Computed values

* ScCdAlO4 [R3m]: r2SCAN (remark: doubtful: two programs disagree under PBEsol) lattice thermal conductivity parallel to c (300 K) 4.092 W/m·K
* YScInN3 (yttrium scandium indium nitride) [P3m1, No. 156]: PET-MAD-S 1.6 (machine-learned potential) atomic volume 13 Å³ per atom
* Rb2SeBr4I2 [C2/m]: optB88-vdW (remark: without LO-TO splitting) top zone-centre optical mode 204 cm-1
* AgNi4Sn [F-43m]: PBEsol+SOC DOS near E_F (about ±0.2 eV) 1.086 states/eV per atom
* Mg3IrGa3Ge2 (magnesium iridium gallium germanide) [P-62m, No. 189]: mBEEF formation energy -0.3 eV/atom
* SrV2O6 (strontium vanadium oxide) [C2/m, No. 12]: PBEsol computed band-gap energy 2.4 eV
* ordered Zn0.5Hg0.5Se0.5Te0.5 [P3m1, No. 156], -3% (001) biaxial strain: r2SCAN unit cell dimension a 4.192 Å, c lattice constant 14.61 Å, mass density 7.057 g/cc, mean nearest-neighbor separation 2.564 Å, shortest Se–neighbor distance in the first coordination shell 2.443 Å, longest Se–neighbour distance in the first coordination sphere 2.657 Å
* MgAgInGa intermetallic [Cm, No. 8]: OFR2 atomic volume 20 Å³ per atom